DFT results

bare Cu(111) surface, iodoethane adsorbed, simulation cell cross-section 0.88 nm² by transition-state theory on rev-vdW-DF2//r²SCAN+rVV10 (remark: this method missed its lab check on desorption) => Ea(molecular desorption, 250 °C) in the Arrhenius rate law 0.57 eV, log10(k_des/s⁻¹) for molecular desorption at 150 °C 9.2, log10(k_des/s⁻¹) for molecular desorption at 250 °C 10.5, log10(k_des/s⁻¹) for molecular desorption at 350 °C 11.4, log10(k_des/s⁻¹) for molecular desorption at 450 °C 12.0
bare W(110) surface, bis(acetylacetonato)dioxomolybdenum adsorbed on a full inhibitor layer of aniline (bound by aniline → C6H6N* + ½ H2; 2.0 per nm²), less one molecule per cell,, simulation cell cross-section 1.48 nm² by transition-state theory on r²SCAN+rVV10 (remark: not checked against measurements; with estimated vibrations) => Ea(molecular desorption, 250 °C) in the Arrhenius rate law 6.11 eV, log10 of the prefactor of molecular desorption in s⁻¹ at 250 °C 22.9, log10(k_des/s⁻¹) for molecular desorption at 150 °C -49.9, log10(k_des/s⁻¹) for molecular desorption at 250 °C -36.0, log10(k_des/s⁻¹) for molecular desorption at 350 °C -26.5
a-Si₃N₄ surface bearing 4.3 NH₂ groups and 4.3 NH groups per nm², tetrakis(dimethylamido)hafnium adsorbed on a full inhibitor layer of hexafluoroacetylacetone (enol) (bound by Hhfac + NH2* → C5HO2F6* + NH3; 1.7 per nm²), less one molecule per cell,, simulation cell cross-section 1.16 nm² by transition-state theory on HSE06-D3(BJ)//r²SCAN+rVV10 (remark: not checked against measurements; one patch of a glass that a learned potential made; the slab has a lower form; with estimated vibrations) => Ea(molecular desorption, 250 °C) in the Arrhenius rate law 0.94 eV, log10(k_des/s⁻¹) for molecular desorption at 150 °C 7.8, log10(k_des/s⁻¹) for molecular desorption at 250 °C 10.0, log10(k_des/s⁻¹) for molecular desorption at 350 °C 11.4
Si(100)-(2×1), with one H on each dimer atom, dimethylbis(methylcyclopentadienyl)hafnium adsorbed, 1.18 nm² cell by transition-state theory on ωB97M-V//r²SCAN+rVV10 (remark: not checked against measurements; crowded by its periodic images) => Ea(molecular desorption, 250 °C) in the Arrhenius rate law 0.64 eV, log10(k_des/s⁻¹) for molecular desorption at 150 °C 9.8, log10(k_des/s⁻¹) for molecular desorption at 250 °C 11.3, log10(k_des/s⁻¹) for molecular desorption at 350 °C 12.3, log10(k_des/s⁻¹) for molecular desorption at 450 °C 13.0
native-oxide model for ruthenium consisting of a disordered RuO₂ layer on Ru(0001) with 3.8 OH per square nanometre, tricarbonyl(trimethylenemethane)ruthenium adsorbed on a full inhibitor layer of acetic acid (bound by AcOH + OH* → C2H3O2* + H2O; 3.8 per nm²), less one molecule per cell,, simulation cell cross-section 1.57 nm² by transition-state theory on rev-vdW-DF2//r²SCAN+rVV10 (remark: not checked against measurements; its electronic state is in doubt; one patch of a glass that a learned potential made; the reference layer relaxed to a lower form; with estimated vibrations) => Ea(molecular desorption, 250 °C) in the Arrhenius rate law 0.50 eV, log10(k_des/s⁻¹) for molecular desorption at 150 °C 11.6, log10(k_des/s⁻¹) for molecular desorption at 250 °C 12.8
amorphous TiO₂ with 4.1×10¹⁴ OH/cm², MoCl5 adsorbed on a full inhibitor layer of bis(dimethylamino)dimethylsilane (bound by SiMe2(NMe2)2 + H* → SiC4H12N* + C2H7N; 2.0 per nm²), simulation cell cross-section 1.46 nm² by transition-state theory on r²SCAN+rVV10 (remark: not checked against measurements; one patch of a glass that a learned potential made; the adsorbed precursor is ionized, so this holds only at about one per cell; with estimated vibrations) => Ea(molecular desorption, 400 °C) in the Arrhenius rate law 0.77 eV, log10 of the prefactor of molecular desorption in s⁻¹ at 400 °C 16.5, log10(k_des/s⁻¹) for molecular desorption at 250 °C 9.1, log10(k_des/s⁻¹) for molecular desorption at 400 °C 10.8, log10(k_des/s⁻¹) for molecular desorption at 550 °C 11.8
methylated a-SiO₂ (SiOCH model) with 2.8 Si-CH₃ and 1.4 OH per nm², phenol adsorbed, simulation cell cross-section 1.45 nm² by transition-state theory on r²SCAN+rVV10 (remark: not checked against measurements; one patch of a glass that a learned potential made; the slab may have a lower form) => Ea(molecular desorption, 250 °C) in the Arrhenius rate law 0.73 eV, log10 of the prefactor of molecular desorption in s⁻¹ at 250 °C 17.5, log10(k_des/s⁻¹) for molecular desorption at 150 °C 8.8, log10(k_des/s⁻¹) for molecular desorption at 250 °C 10.5, log10(k_des/s⁻¹) for molecular desorption at 350 °C 11.6, log10(k_des/s⁻¹) for molecular desorption at 450 °C 12.4
bare Ru(0001) surface, RuO4 adsorbed on a full inhibitor layer of trimethoxy(propyl)silane (bound by Si(nPr)(OMe)3 → SiC6H15O3* + ½ H2; 1.9 per nm²), less one molecule per cell,, simulation cell cross-section 1.57 nm² by transition-state theory on r²SCAN+rVV10 (remark: not checked against measurements; with estimated vibrations) => Ea(molecular desorption, 250 °C) in the Arrhenius rate law 4.76 eV, log10 of the prefactor of molecular desorption in s⁻¹ at 250 °C 17.7, log10(k_des/s⁻¹) for molecular desorption at 150 °C -39.0, log10(k_des/s⁻¹) for molecular desorption at 250 °C -28.1, log10(k_des/s⁻¹) for molecular desorption at 350 °C -20.8
amorphous Ta2O5 with 4.7 OH per nm², bis(ethylcyclopentadienyl)ruthenium adsorbed on a full inhibitor layer of acetylacetone (enol) (bound by Hacac + OH* → C5H7O2* + H2O; 3.1 per nm²), 1.27 nm² cell by transition-state theory on optB88-vdW//r²SCAN+rVV10 (remark: not checked against measurements; crowded by its periodic images; one patch of a glass that a learned potential made; the slab has a lower form; with estimated vibrations) => Ea(molecular desorption, 250 °C) in the Arrhenius rate law 1.07 eV, log10(k_des/s⁻¹) for molecular desorption at 150 °C 5.5, log10(k_des/s⁻¹) for molecular desorption at 250 °C 8.0, log10(k_des/s⁻¹) for molecular desorption at 350 °C 9.6
clean (100)-oriented TiN surface, RuO4 adsorbed on a full inhibitor layer of thiophene (bound by thiophene → C4H3S* + ½ H2; 3.9 per nm²), simulation cell cross-section 1.78 nm² by transition-state theory on r²SCAN+rVV10 (remark: not checked against measurements; its electronic state is in doubt; with estimated vibrations) => Ea(molecular desorption, 250 °C) in the Arrhenius rate law 4.20 eV, log10 of the prefactor of molecular desorption in s⁻¹ at 250 °C 17.8, log10(k_des/s⁻¹) for molecular desorption at 150 °C -32.3, log10(k_des/s⁻¹) for molecular desorption at 250 °C -22.7, log10(k_des/s⁻¹) for molecular desorption at 350 °C -16.2
bare cubic TaN(100), distorted, butylphosphonic acid adsorbed, simulation cell cross-section 1.54 nm² by transition-state theory on r²SCAN+rVV10 (remark: not checked against measurements; a structure isn't fully relaxed; the adsorbed molecule has all but reacted; the ideal slab's distortion is peculiar to this cell) => Ea(molecular desorption, 250 °C) in the Arrhenius rate law 2.69 eV, log10 of the prefactor of molecular desorption in s⁻¹ at 250 °C 20.6, log10(k_des/s⁻¹) for molecular desorption at 150 °C -11.5, log10(k_des/s⁻¹) for molecular desorption at 250 °C -5.3, log10(k_des/s⁻¹) for molecular desorption at 350 °C -1.2, log10(k_des/s⁻¹) for molecular desorption at 450 °C 1.8
bare Mo(110), MoO2Cl2 adsorbed on a full inhibitor layer of benzaldehyde (bound by benzaldehyde → C7H5O* + ½ H2; 2.0 per nm²), 1.54 nm² cell by transition-state theory on optB88-vdW//r²SCAN+rVV10 (remark: not checked against measurements; with estimated vibrations) => Ea(molecular desorption, 400 °C) in the Arrhenius rate law 2.08 eV, log10(k_des/s⁻¹) for molecular desorption at 250 °C -2.0, log10(k_des/s⁻¹) for molecular desorption at 400 °C 2.6, log10(k_des/s⁻¹) for molecular desorption at 550 °C 5.4
amorphous HfO₂ with 6.7×10¹⁴ OH/cm², ethanethiol adsorbed, simulation cell cross-section 1.19 nm² by transition-state theory on r²SCAN+rVV10 (remark: not checked against measurements; one patch of a glass that a learned potential made) => Ea(molecular desorption, 250 °C) in the Arrhenius rate law 0.84 eV, log10 of the prefactor of molecular desorption in s⁻¹ at 250 °C 16.9, log10(k_des/s⁻¹) for molecular desorption at 150 °C 6.8, log10(k_des/s⁻¹) for molecular desorption at 250 °C 8.7, log10(k_des/s⁻¹) for molecular desorption at 350 °C 10.0, log10(k_des/s⁻¹) for molecular desorption at 450 °C 10.9
bare Pt(111) surface, MoCl5 adsorbed on a full inhibitor layer of (dimethylamino)trimethylsilane (bound by SiMe3(NMe2) → SiC5H14N* + ½ H2; 1.8 per nm²), less one molecule per cell,, simulation cell cross-section 1.67 nm² by transition-state theory on optB88-vdW//r²SCAN+rVV10 (remark: not checked against measurements; its electronic state is in doubt; with estimated vibrations) => Ea(molecular desorption, 400 °C) in the Arrhenius rate law 2.93 eV, log10(k_des/s⁻¹) for molecular desorption at 250 °C -10.1, log10(k_des/s⁻¹) for molecular desorption at 400 °C -3.7, log10(k_des/s⁻¹) for molecular desorption at 550 °C 0.2
amorphous Al2O3 with 7.2 OH per nm², Mo(C6H6)2 adsorbed on a full inhibitor layer of acetylacetone (enol) (bound by Hacac + OH* → C5H7O2* + H2O; 3.6 per nm²), less one molecule per cell,, 1.11 nm² cell by transition-state theory on optB88-vdW//r²SCAN+rVV10 (remark: not checked against measurements; a structure isn't fully relaxed; one patch of a glass that a learned potential made; the slab has a lower form; with estimated vibrations) => Ea(molecular desorption, 250 °C) in the Arrhenius rate law 0.60 eV, log10(k_des/s⁻¹) for molecular desorption at 150 °C 9.2, log10(k_des/s⁻¹) for molecular desorption at 250 °C 10.6, log10(k_des/s⁻¹) for molecular desorption at 350 °C 11.5
amorphous WO3 with 4.1 OH per nm² (a model of tungsten's native oxide), aniline adsorbed, 1.46 nm² cell by transition-state theory on ωB97M-V//r²SCAN+rVV10 (remark: not checked against measurements; one patch of a glass that a learned potential made) => Ea(molecular desorption, 250 °C) in the Arrhenius rate law 0.97 eV, log10(k_des/s⁻¹) for molecular desorption at 150 °C 6.1, log10(k_des/s⁻¹) for molecular desorption at 250 °C 8.4, log10(k_des/s⁻¹) for molecular desorption at 350 °C 9.8, log10(k_des/s⁻¹) for molecular desorption at 450 °C 10.9
Cu2O(100) with 5.6 bridging OH per nm² (a model of copper's native oxide), MoCl5 adsorbed on a full inhibitor layer of butanethiol (bound by BuSH + OH* → C4H9S* + H2O; 5.6 per nm²), 1.43 nm² cell by transition-state theory on HSE06-D3(BJ)//r²SCAN+rVV10 (remark: not checked against measurements; its electronic state is in doubt; the adsorbed precursor is ionized, so this holds only at about one per cell; with estimated vibrations) => Ea(molecular desorption, 400 °C) in the Arrhenius rate law 0.54 eV, log10(k_des/s⁻¹) for molecular desorption at 250 °C 11.3, log10(k_des/s⁻¹) for molecular desorption at 400 °C 12.5, log10(k_des/s⁻¹) for molecular desorption at 550 °C 13.2
clean C54-TiSi₂(001), tetrakis(dimethylamido)hafnium adsorbed on a full inhibitor layer of bis(dimethylamino)dimethylsilane (bound by SiMe2(NMe2)2 → SiC4H12N* + C2H6N*; 1.3 per nm²), less one molecule per cell,, simulation cell cross-section 1.57 nm² by transition-state theory on optB88-vdW//r²SCAN+rVV10 (remark: not checked against measurements; the slab has a lower form; with estimated vibrations) => Ea(molecular desorption, 250 °C) in the Arrhenius rate law 3.08 eV, log10(k_des/s⁻¹) for molecular desorption at 150 °C -12.7, log10(k_des/s⁻¹) for molecular desorption at 250 °C -5.6, log10(k_des/s⁻¹) for molecular desorption at 350 °C -0.9
AlN(0001) with 3/4 ML NH₂ and 1/4 ML NH₃ on the top-layer Al atoms, bis(tert-butylimido)bis(dimethylamido)molybdenum adsorbed, simulation cell cross-section 1.00 nm² by transition-state theory on r²SCAN+rVV10 (remark: not checked against measurements; crowded by its periodic images; the polar slab has an unscreened field) => Ea(molecular desorption, 250 °C) in the Arrhenius rate law 0.87 eV, log10 of the prefactor of molecular desorption in s⁻¹ at 250 °C 18.9, log10(k_des/s⁻¹) for molecular desorption at 150 °C 8.5, log10(k_des/s⁻¹) for molecular desorption at 250 °C 10.5, log10(k_des/s⁻¹) for molecular desorption at 350 °C 11.8, log10(k_des/s⁻¹) for molecular desorption at 450 °C 12.8
wurtzite CoO(0001) with 5.7 bridging OH per nm² (a model of cobalt's native oxide), HfCl4 adsorbed on a full inhibitor layer of acetic acid (bound by AcOH + OH* → C2H3O2* + H2O; 5.7 per nm²), less one molecule per cell,, 1.40 nm² cell by transition-state theory on r²SCAN+rVV10 (remark: not checked against measurements; with estimated vibrations) => Ea(molecular desorption, 250 °C) in the Arrhenius rate law 2.10 eV, log10 of the prefactor of molecular desorption in s⁻¹ at 250 °C 17.9, log10(k_des/s⁻¹) for molecular desorption at 150 °C -7.1, log10(k_des/s⁻¹) for molecular desorption at 250 °C -2.3, log10(k_des/s⁻¹) for molecular desorption at 350 °C 0.9